{"formula": "AgAu6Fe2", "sg": "C2/m", "xc": "GGA-PBEsol", "mean Ag-site bond distance (CN = 12) [Å]": 2.821}
{"formula": "AgRu5Nb4", "sg": "C2/m", "xc": "r²SCAN", "mean Ag-site bond distance (CN = 12) [Å]": 2.864}
{"formula": "Ag3Pd4Ta2", "sg": "C2/m", "xc": "GGA-PBEsol", "mean Ag-site bond distance (CN = 12) [Å]": 2.809}
{"formula": "Zn4CuAg", "sg": "C2/m", "xc": "r²SCAN", "mean Ag-site bond distance (CN = 12) [Å]": 2.752}
{"formula": "PdAgCu3", "sg": "C2/c", "xc": "r²SCAN", "mean Ag-site bond distance (CN = 12) [Å]": 2.680}
{"formula": "Ag2Mn", "sg": "C2/m", "xc": "r²SCAN", "mean Ag-site bond distance (CN = 12) [Å]": 2.879}
{"formula": "Pd8Ag3", "sg": "C2/m", "xc": "r²SCAN", "mean Ag-site bond distance (CN = 12) [Å]": 2.805}
{"formula": "PdAgCo2", "sg": "P21/m", "xc": "GGA-PBEsol", "mean Ag-site bond distance (CN = 12) [Å]": 2.737}